DFT results

Task: estimate the r2SCAN0 result for trigonal SrFeRuO6 [P312] (remark: doubtful: it includes the strain energy of another functional's geometry).
Answer: mixing enthalpy with respect to P-31m SrRu2O6 and P-31m SrFe2O6 -130.8 meV/atom